Computed values

formula	space group	theory	C_abs/V of a small sphere in water (400–700 nm) [μm²/μm³]	C_abs/V of a small sphere in water (700–1350 nm) [μm²/μm³]
LaSc4Ga5	P4/mmm, No. 123	r2SCAN meta-GGA	14	4.0
YGaAl	Pnma, No. 62	r2SCAN meta-GGA	12	5.3
Zr3N2	R-3c, No. 167	r2SCAN meta-GGA	18	7.0
HfZr4N	C2/c, No. 15	r2SCAN meta-GGA	15	4.5
Ca3N	P63/mcm	r2SCAN+rVV10	37	25
SrMgAu2	Pnma, No. 62	r2SCAN meta-GGA	29	5.1
YAg6Ga2	P4/mmm, No. 123	r2SCAN meta-GGA	28	3.2
La3SnO6	Cmc21	r2SCAN meta-GGA	4.5	4.3
SrCo3Si7	R-3c	r2SCAN meta-GGA	8.3	3.1
Hf2Cu2Ga	P4/mbm, No. 127	r2SCAN meta-GGA	17	5.0
ordered SrZn2In1.5Ga0.5	P-4m2, No. 115	r2SCAN meta-GGA	16	6.0
Li2ZnGa	F-43m, No. 216	r2SCAN meta-GGA	27	1.8
Pd5Pt4Al4	I4/m, No. 87	r2SCAN meta-GGA	20	5.1
YbAg3Al2	Cmmm, No. 65	r2SCAN meta-GGA	23	5.0
MgZr4InN2	P-6m2	r2SCAN meta-GGA	17	5.6
NiSi2	Cmce	r2SCAN meta-GGA	10	5.5
SrCaPtAg	Amm2, No. 38	r2SCAN meta-GGA	23	9.0
antiperovskite Pr3InN	Pm-3m, No. 221	r2SCAN+rVV10	17	3.4
ScMgZn17	R3m, No. 160	r2SCAN meta-GGA	7.8	3.3
FeTi6N4	Cmcm, No. 63	r2SCAN meta-GGA	16	5.2
VWRu	P4/nmm, No. 129	r2SCAN meta-GGA	7.9	2.4
HfPtCu	I4mm, No. 107	r2SCAN meta-GGA	10	5.4
TiPd2Au3	P2_1/m, No. 11	r2SCAN meta-GGA	10	3.7
Cu4Zn3Al2	P-3m1, No. 164	r2SCAN meta-GGA	9.6	6.1
CaLa4Sb5	Immm, No. 71	r2SCAN+rVV10	12	8.7
La2SeCl2	R-3m, No. 166	r2SCAN+rVV10	31	21
ZrNiAl4	Cmcm	r2SCAN meta-GGA	11	4.3
TiTaPd	P4/nmm, No. 129	r2SCAN meta-GGA	12	4.5
Pd9CuSb2	P4/mmm, No. 123	r2SCAN meta-GGA	14	3.2
Hf4MnCu	P4/mmm, No. 123	r2SCAN meta-GGA	15	5.2
MgRh14Ir	P4/mmm	r2SCAN meta-GGA	7.1	1.5
Ti2NbCu2Zn5	P4/mbm, No. 127	r2SCAN meta-GGA	15	4.0